Simulation summary

According to r²SCAN, ordered ZnS₀.₂Se₀.₄Te₀.₄ (I4mm) has a ΔHf of -0.45 eV atom⁻¹.
According to MACE-MPA-0 (machine-learned potential), Cd3Mn3Se4Te2 (P3m1) (remark: not the ground state; without LO-TO splitting) has a highest phonon wavenumber at q = 0 (without LO–TO splitting) of 217 cm^-1.
At the rVV10 level, La₂SeF₂Cl₂ (R-3m) shows an atomic volume of 22.9 Å³/atom.
Experiment gives N (solid) at ambient pressure a density of 1035 kg/m³ (4.35 K). According to HSE06+D3, N (nitrogen) (C222₁) (under 2 GPa pressure) has a unit-cell edge length b of 5.754 Å, a mass density of 1.394 g cm⁻³ and a ⟨dNN⟩ of 1.101 Å.
At the r²SCAN level, TiIr₂In (P4/mmm) shows a ΔHf of -0.56 eV atom⁻¹.
According to rev-vdW-DF2, Ga₂Al₅P₄Sb₃ (R3m) (remark: doubtful: it includes the strain energy of another functional's geometry) has a ΔHf of -0.32 eV atom⁻¹.
According to AM05, KRbLi₂ZrTe₄ (P2) has a calculated bandgap of 1.59 eV.
According to LDA, ScZrCu₄Ga₂ (P-6m2) (remark: doubtful: it includes the strain energy of another functional's geometry) has a ΔHf of -0.38 eV atom⁻¹.
At the PBEsol level, ordered Al₀.₂₅In₀.₇₅P₀.₂₅As₀.₂₅Sb₀.₅ (Cm) shows a bulk modulus K of 53 GPa.
According to r²SCAN, Rh₂ZnAl (Fm-3m) (uniaxial [001] strain of -1%) has a lowest ω_opt(Γ) (< 0 if imaginary) of 203.3 cm^-1.
According to r2SCAN+rVV10+SOC, K2PdPt2Te4 (Fmmm) has an electron band mass of 0.26 mₑ.
According to PBEsol, Pb2CdS2Se (I4/mmm) has an atomic volume of 24.6 Å³/atom.